Computed values

## low-density a-InGaZnO4 (ρ = 4.75 g/cm³), Zn atom (bonded to 4 O; 2.93 Å from the defect) at interstitial H (charge -1; as H on metal; nearest metals Zn at 1.7 Å, In at 1.8 Å, Zn at 2.9 Å, In at 3.2 Å and Ga at 3.3 Å)
r2SCAN results
remark: not checked against measurements; a learned potential made the glass; usually not the lowest form at this charge; without the cell's charged background, about 0.2 eV higher per unit of positive charge; with the core hole its sign may differ
initial-state Zn 1s core-level shift (CLS) from the mean Zn binding energy in the defect-free film: 0.27 eV
initial-state zinc 1s core-electron binding energy minus that of the same atom without the defect: 0.06 eV

## unsupported 8-cation-layer HfO2 (-101) slab cleaved from the monoclinic P21/c phase, with 3 NH3 taken up on each face per 35 Å² cell
r2SCAN+rVV10 results
remark: not checked against measurements
E_surf (mean of both faces, relative to the crystal and free NH3 at 0 K): 0.35 J m⁻²
relative energy ΔE taking the bulk m-phase (P21/c) and isolated NH3 at 0 K as zero: 93.6 meV per cation
adsorption energy per NH3 relative to the bare film (negative if favorable): -1.086 eV

## wurtzite Al0.75Sc0.25N doped with Si (18.8% of cation sites), charge-compensated by cation vacancies (6.25% of cation sites), stress-free, one quasi-random Al24Sc12Si9N48 cell
r2SCAN results
remark: the same calculation in r2SCAN+rVV10 missed its lab check
squared thickness-mode coupling factor k_t²: 19.0 %

## the aqueous cleavage of the Ga-N bond of [Ga(OH)3-NH2]⁻ (a cluster model of GaN in an alkali) by OH⁻, 3 further explicit waters, etchant at 1 mol/L, hydrolysis
ωB97M-V/C-PCM//B3LYP-D4 results
remark: this method missed its lab check; the change with temperature is unreliable; continuum solvation is poor at so high a charge; the metal has fewer neighbors than in many solids, so may react far more easily than its film; the metal may hold too few waters; ωB97M-V's barriers on metals are below measured ones
log₁₀(k_TST/s⁻¹) per bond (80 °C, [etchant] = 1 M): 8.2

## a-SiO2 (4.1 OH/nm²), HfCl4 adsorbed on a full inhibitor layer of bis(dimethylamino)dimethylsilane (bound by SiMe2(NMe2)2 + H* → SiC4H12N* + C2H7N; 2.1 per nm²), 1.45 nm² cell
transition-state theory on ωB97M-V//r2SCAN+rVV10 results
remark: not checked against measurements; one patch of a glass that a learned potential made; the slab has a lower form; with estimated vibrations
molecular desorption activation energy from the local Arrhenius slope at 250 °C: 1.36 eV
log10(k_des/s⁻¹) for molecular desorption at 150 °C: 1.8
log10(k_des/s⁻¹) for molecular desorption at 250 °C: 4.9
log10(k_des/s⁻¹) for molecular desorption at 350 °C: 7.0

## ZrO2:Al (6.25 cat%) in the monoclinic P21/c phase with compensating V_O on 1.56% of sites, stress-free, one quasi-random Zr30Al2O63 cell
r2SCAN+rVV10 results
effective CN of Al: 5.2
average bond length of Al: 1.921 Å
effective CN of Zr: 6.5
average bond length of Zr: 2.132 Å
effective CN of O: 3.3
average bond length of O: 2.119 Å

## Cs–Cs pair (neutral atoms, isolated), lowest electronic state found
scalar-relativistic r2SCAN results
gap from the lowest to the next electron configuration found with the atoms 0.35 Å apart: 0.03 eV
gap from the lowest to the next electron configuration found with the atoms 0.5 Å apart: 0.93 eV
gap from the lowest to the next electron configuration found with the atoms 0.6 Å apart: 0.15 eV
gap from the lowest to the next electron configuration found with the atoms 0.8 Å apart: 0.79 eV
gap from the lowest to the next electron configuration found with the atoms 0.9 Å apart: 0.35 eV
gap from the lowest to the next electron configuration found with the atoms 1 Å apart: 0.68 eV

## B4 zinc(II) oxide, Au_Zn defect, charge -1, Au relaxed off the site, no free-carrier scattering, 1e20 defects/cm³, averaged over directions
HSE06 (partly with r2SCAN force constants) + T-matrix and Boltzmann transport results
remark: the same calculation in r2SCAN missed its lab check on dopants that give free carriers
phonon thermal conductivity at 300 K with the defect's mass mismatch but unchanged force constants: 33.2 W/m·K

## LaAuAl [#62], r2SCAN structure, axes b < c < a
HSE06 + Boltzmann transport with a constant mean free path results
remark: the same calculation in r2SCAN missed its lab check
nH(295 K) from the magnitude of the mean Hall coefficient: 5.21 ×10²² cm⁻³
μH(295 K) per nm of mean free path: 0.648 cm²/(V s)

## SiH4* → SiH3* + H* on Cu(111)
rev-vdW-DF2 results
d(Si–H) at the transition state for the bond being cleaved: 1.95 Å
abs(ν_imag) at the TS, rigid slab: 544 cm-1
Bader charge on the adsorbate in the transition state (net): -0.08 e
zero-point vibrational energy correction to the forward reaction barrier: -0.06 eV

## an O vacancy in amorphous Ga-Zn oxide (Ga:Zn = 1:2), 156-atom sample no. 2
HSE06 (relaxed in HSE06) + transition-state theory with r2SCAN prefactors results
remark: a learned potential made the glass; not checked against measurements; corrected for the glass's own relaxation
base-10 logarithm of the defect diffusivity in cm²/s at 100 °C, Fermi energy at the conduction band edge, with trapping at charge 0: -27.1
base-10 logarithm of the defect diffusivity in cm²/s at 200 °C, Fermi energy at the conduction band edge, with trapping at charge 0: -21.9
base-10 logarithm of the defect diffusivity in cm²/s at 300 °C, Fermi energy at the conduction band edge, with trapping at charge 0: -18.5
base-10 logarithm of the defect diffusivity in cm²/s at 400 °C, Fermi energy at the conduction band edge, with trapping at charge 0: -16.0

## gaseous bromine trifluoride (BrF3), Br atom (bonded to 3 F), isolated molecule
HSE06 ΔSCF on r2SCAN+rVV10 geometries results
bromine 3d5/2 ionisation energy referred to the vacuum level and calibrated against one measured line: 82.32 eV
Br 3d5/2 binding energy shift relative to Br bonded to H in gas-phase HBr: 4.96 eV

## reaction NO3(g) + e⁻ → NO2⁻(g) + O(g), parent molecule: the neutral radical of the nitrato ligand
r2SCAN-D4//ωB97X-D3(BJ) results
remark: not checked against measurements
Eth (thermochemical, 0 K): 0.55 eV

## H transfer from adsorbed acac to the Ir(111) surface to form adsorbed CH3C(O)CC(CH3)O, acac: acetylacetonate
r2SCAN+rVV10//rev-vdW-DF2 results
remark: the same calculation in rev-vdW-DF2 missed its lab check
activation energy (Ea) relative to the adsorbed reactant state: 0.52 eV

## gaseous Mo(iPrCp)⁻, septet, anion of: (isopropylcyclopentadienyl)molybdenum
B2GP-PLYP-D3(BJ)//ωB97X-D3(BJ) results
electronic energy of the triplet relative to the septet: 0.38 eV
electronic energy at spin multiplicity 5 referenced to multiplicity 7: 0.44 eV

## Nb-for-Hf substitution in a metal-insulator-metal structure of monoclinic HfO2(010) with Mo(110) contacts and 5.6 nm⁻² of excess O, 3.2 Å from the electrode's outer plane at interface 1, in the monoclinic HfO2, at a site bonded to 7 O, 9.4×10¹³ per cm²
LAK results
remark: one site in one model
defect-to-electrode electron transfer (Bader charge analysis): 0.33
net Bader charge of the Nb atom: 2.86 e

## gas-phase dissociative electron attachment e⁻ + SnEtCl2 → SnCl2 + C2H5⁻
CCSD(T)//ωB97X-D3(BJ) results
remark: not checked against measurements
Eth (thermochemical, 0 K): 1.08 eV

## MoO2Cl2* on Si-precovered Mo(110), 16.9 Si nm⁻², 1.12 nm² cell
RPBE//rev-vdW-DF2 results
remark: the same calculation in rev-vdW-DF2 missed its lab check on clean surfaces; the surface itself rearranges; the layer rearranges into a higher form than its reference, and a lower one may exist; a ligand has nearly left the adsorbed molecule; it may split as it lands
E_ads − E_ads(clean surface), positive if weaker: 2.58 eV

## Mn–As pair (neutral atoms, isolated), lowest electronic state found, relative to the separate atoms
scalar-relativistic CCSD(T) results
remark: not checked against measurements; less sure, as one determinant describes the pair poorly
E_int at R = 1 Å: 106.7 eV
E_int at R = 1.1 Å: 67.46 eV
E_int at R = 1.2 Å: 43.16 eV

## adlayer of Me-amd on Si-terminated MnP-type RhSi(011) (axes b < a < c), 1.58 nm² cell, Me-amd: N,N'-dimethylacetamidinate
RPBE//rev-vdW-DF2 results
remark: not checked against measurements
adsorbate formation energy, averaged over all adsorbates at 0.6/nm², with respect to CH4(g), NH3(g) and H2(g): 4.40 eV
adsorbate formation energy, averaged over all adsorbates at 1.3/nm², with respect to CH4(g), NH3(g) and H2(g): 4.51 eV
adsorbate formation energy, averaged over all adsorbates at 1.9/nm², with respect to CH4(g), NH3(g) and H2(g): 4.71 eV
adsorbate formation energy, averaged over all adsorbates at 2.5/nm², with respect to CH4(g), NH3(g) and H2(g): 4.87 eV
adsorbate formation energy, averaged over all adsorbates at 3.2/nm², with respect to CH4(g), NH3(g) and H2(g): 5.18 eV
adsorbate formation energy, averaged over all adsorbates at 3.8/nm², with respect to CH4(g), NH3(g) and H2(g): 5.56 eV

## [Ru(SO4)(H2O)5]⁺ in aqueous solution, octahedral, doublet, ligand bound by 1 sulfuryl O; ligand, in any protonation state: sulfate
ωB97M-V/SMD//B3LYP-D4 with no outer waters results
Ru partial atomic charge (IAO): 1.40 e
intrinsic atomic orbital (IAO) charge of the SO4 ligand: -1.41 e
mean q_IAO per H₂O ligand: 0.20 e
highest IAO charge on any H atom: 0.453 e
unpaired spin population on the Ru atom: 0.91

## activated complex in the gas-phase protolytic reaction between Co(CH2CHCH2)(CO)3 and CH3OH that yields Co(CH3O)(CO)3 and CH3CHCH2, singlet path
ωB97X-D3(BJ) results
r(H–C) for the bond being formed: 1.39 Å
Mayer bond order of the incipient H···C bond: 0.54

## gas-phase reaction W(NEtMe)6 → WH(NEtMe)5 + MeN=CHMe
transition-state theory on ωB97M-V//PBE0-D3(BJ) results
remark: not checked against measurements
log10 of the high-pressure-limit unimolecular rate constant k∞ in s⁻¹ at 200 °C: -16.1
log10 of the high-pressure-limit unimolecular rate constant k∞ in s⁻¹ at 300 °C: -11.0
log10 of the high-pressure-limit unimolecular rate constant k∞ in s⁻¹ at 400 °C: -7.4

## Co/Si-terminated CoSi2(110) with additional Co adatoms on top, 1.21 nm² cell
r2SCAN+rVV10//rev-vdW-DF2 results
remark: not checked against measurements; the surface itself rearranges; lies above a mixture of thinner and denser layers in rev-vdW-DF2; may include the slab's own magnetism
adlayer formation energy per adsorbate at 9.9/nm², with bulk Co as the reference state: 0.02 eV
adlayer formation energy per adsorbate at 14.8/nm², with bulk Co as the reference state: 0.21 eV